Task: estimate the r2SCAN result for CeMg5Ru4 (P4/m, tetragonal).
Answer: total magnetic moment per atom 0.00 Bohr magnetons per atom